Calculated properties

According to r2SCAN meta-GGA, Be$_{\mathrm{B}}$ (5-fold site) in magnesium tetraboride in Pnma, No. 62 (site fraction 1/32) (remark: doubtful) has a substitution energy of 1.71 eV.